First-principles data

TiGeSi(111̄) surface (space group No. 15), Ge-terminated, with Si beneath
functional: r2SCAN
work function φ: 4.43 eV

Sm (space group Fm-3m), (110) surface, ending in half a plane of Sm over Sm
functional: r2SCAN
work function φ: 3.14 eV
measured: Sm (rhombohedral, R-3m): work function = 2.7 eV

Ca₆TaO₈(100) surface (space group No. 225), Ca₂TaO₄-terminated, with O beneath
functional: r2SCAN
work function φ: 2.09 eV

MgAuGa (space group P-62m), (11-21) surface, ending in Au over Ga
functional: r2SCAN
work function φ: 4.18 eV

CoPd₈(110) surface (space group No. 139), terminated by 3 Pd, with CoPd₂ beneath
functional: r2SCAN
work function φ: 4.96 eV

Sc₃Si₅(010) surface (space group No. 43), ScSi-terminated, with Si beneath
functional: r2SCAN
work function φ: 3.86 eV

HoCuSi(0001) surface (space group No. 194), terminated by a half-occupied layer of Ho, with CuSi beneath
functional: r2SCAN
work function φ: 2.11 eV

In₅SnSb₃Te(11̄1) surface (space group No. 1), SnSb₃Te-terminated, with 5 In beneath
functional: r2SCAN+rVV10
work function φ: 5.20 eV

Ir₃Si₇(110) surface (space group No. 229), Si-terminated, with IrSi₂ beneath
functional: r2SCAN
work function φ: 4.75 eV

BiNi₂SnO₆(101̄1) surface (space group No. 146), Bi-terminated, with O beneath
functional: r2SCAN
work function φ: 3.32 eV

Hf₂Ta₂C₃(201̄) surface (space group No. 12), Hf-terminated, with C beneath
functional: r2SCAN
work function φ: 3.73 eV

LaCo₃Ga₂(101̄0) surface (space group No. 191), terminated by a half-occupied layer of Co, with 2 Ga beneath
functional: r2SCAN
work function φ: 3.87 eV

CaCu4Al8 (space group I4/mmm), (101) surface, ending in half a plane of Al over Al and Cu2Al2
functional: r2SCAN
work function φ: 4.28 eV

zirconium monosulfide (ZrS) (space group No. 129), (111) face, S-terminated, with Zr beneath
functional: r2SCAN
work function φ: 3.11 eV

Mg₅Rh₂(101̄0) surface (space group No. 194), Mg-terminated, with 2 Rh beneath
functional: r2SCAN
work function φ: 3.90 eV

La₂Rh₃Sn₅(110) surface (space group No. 72), La-terminated, with 2 Sn beneath
functional: r2SCAN
work function φ: 3.48 eV

BaPd (space group Cmcm), (001) surface, ending in BaPd over BaPd
functional: r2SCAN
work function φ: 2.54 eV

Nb₄CuSi(001) surface (space group No. 124), terminated by a half-occupied layer of CuSi, with 4 Nb beneath
functional: r2SCAN
work function φ: 4.45 eV

TiRh4Ga3 (space group P4/mmm), (112) surface, ending in TiRh4Ga3 over TiRh4Ga3
functional: r2SCAN
work function φ: 4.79 eV

HfNiGa (space group P-62m), (10-10) surface, ending in Ga over Ni
functional: r2SCAN
work function φ: 4.79 eV

InCr₂Se₄(311) surface (space group No. 227), Se-terminated, with Se, In, 2 Cr (out of 3 Cr) and In beneath
functional: r2SCAN
work function φ: 4.65 eV

Sr2RhO4 (space group I4/mmm), (001) surface, ending in O over Sr
functional: r2SCAN
work function φ: 3.17 eV

Si₇C(110) surface (space group No. 215), Si-terminated, with 2 Si beneath
functional: r2SCAN
work function φ: 4.90 eV

Fe₃SnGe(0001) surface (space group No. 166), Fe₃Ge-terminated, with Fe₃Ge beneath
functional: r2SCAN
work function φ: 4.63 eV

LaPd6Ga4 (space group P-6m2), (10-10) surface, ending in half a plane of La over 2 Pd
functional: r2SCAN
work function φ: 3.31 eV

CePtZn(001) surface (space group No. 62), Ce-terminated, with Pt beneath
functional: r2SCAN
work function φ: 2.55 eV

AuBe₁₂(101) surface (space group No. 139), Be-terminated, with Be and 4 Be beneath
functional: r2SCAN
work function φ: 4.53 eV

CsCl-type RhIn(111) surface, terminated by a half-occupied layer of Rh, with In beneath
functional: r2SCAN
work function φ: 4.55 eV

YRh₅(101̄1) surface (space group No. 191), terminated by a half-occupied layer of Rh, with Rh and YRh₂ beneath
functional: r2SCAN
work function φ: 4.34 eV

Sr₃YMg₄(100) surface (space group No. 123), terminated by 4 Mg, with Sr₃Y beneath
functional: r2SCAN
work function φ: 3.38 eV

HgInAsSe(0001) surface (space group No. 160), Hg-terminated, with Se beneath
functional: r2SCAN+rVV10
work function φ: 4.56 eV

Cr₃CAs(100) surface (space group No. 63), Cr₃CAs-terminated, with Cr₃CAs beneath
functional: r2SCAN
work function φ: 4.32 eV